Simulation summary

At the DFT (PBEsol) level, barium hafnium palladium oxide (Ba$_{2}$HfPdO$_{6}$) [No. 225] (remark: doubtful) shows a hole effective mass m$_{h}$* harmonically averaged over directions of 2.486 mₑ. According to DFT (PBEsol), ordered AlP$_{0.75}$As$_{0.25}$ [No. 166] has a formation energy from the elements of -0.34 eV atom⁻¹. According to DFT-LDA, NaGeP [No. 160] has an incompressibility of 44 GPa. According to DFT (r2SCAN), TaPt$_{2}$ intermetallic [No. 71] (under +1.2% shear between [100] and [010]) has a theoretical band gap of 0.00 eV. According to PET-OMat-S+D3(BJ) (machine-learned potential), HfZrO4 [P-421m] has an average lattice thermal conductivity at 300 K of 13.55 W m⁻¹ K⁻¹, an in-plane (⊥ c) lattice thermal conductivity at 300 K of 12.15 W m⁻¹ K⁻¹, a phonon thermal conductivity along the c-axis at 300 K of 16.34 W m⁻¹ K⁻¹ and an isotopically pure lattice thermal conductivity κ$_{pure}$ at 300 K, averaged over x, y and z of 13.66 W m⁻¹ K⁻¹. According to PET-OMat-S (machine-learned potential), V$_{2}$Al intermetallic [No. 63] (under 3 GPa pressure) has a lowest optical phonon frequency at Γ (imaginary shown as negative) of 146.2 cm-1. According to r²SCAN+SOC, CoNiAl$_{2}$ intermetallic [No. 123] (constrained to the CoNiZn$_{2}$ lattice) has a D(E) averaged from about 0.2 eV below to about 0.2 eV above E$_{F}$ of 0.247 states/eV per atom, a maximum local spin moment of 0.951 μ_B and a maximum magnitude of the site-projected orbital moment of 0.027 μ_B. At the r²SCAN+D3(BJ) level, Ga$_{3}$TlO$_{4}$Cl$_{4}$ [No. 42] shows a hole effective mass m$_{h}$* harmonically averaged over directions of 1.871 mₑ and a highest zone-center phonon frequency of the computed cell of 722.5 cm-1. According to r²SCAN+SOC, ordered Sr$_{2.5}$Ca$_{0.5}$Ag$_{2}$In [No. 12] has a theoretical band gap of 0.00 eV. At the hybrid DFT (HSE06) level, barium copper phosphide (BaCu$_{2}$P$_{4}$) [No. 139] (remark: doubtful: it includes the strain energy of another functional's geometry) shows a formation energy from the elements of -0.49 eV atom⁻¹. At the DFT (r2SCAN) level, CsRbGaInO4 [P2/m] (remark: without LO-TO splitting) shows a highest-frequency Γ mode without LO–TO splitting of 524 cm-1. At the hybrid DFT (HSE06) level, orthorhombic tridymite (SiO$_{2}$) [No. 20] (+1.6% strain along [100], no Poisson relaxation) shows a theoretical band gap of 7.35 eV. When unstrained SiO2 (phase not stated) is measured, the band gap is 8.6 eV (bulk).